{"compound": "Sc-Hf-Mn compound Sc5HfMn4", "space_group": "#123", "method": "hybrid DFT (HSE06)", "net magnetic moment [μB per atom]": 1.53}
{"compound": "SmIn2O4Cl", "space_group": "P4/mmm", "method": "SOGGA", "net magnetic moment [μB per atom]": 0.58}
{"compound": "PbCa2CuSi2O8", "space_group": "#164", "system": "with the lattice vectors of BaCa2CuSi2O8", "method": "revTPSS", "net magnetic moment [μB per atom]": 0.07}
{"compound": "NiGaSi2O6", "space_group": "R3", "system": "R3 order with 23% unlike pairs", "method": "vdW-DF2", "net magnetic moment [μB per atom]": 0.17}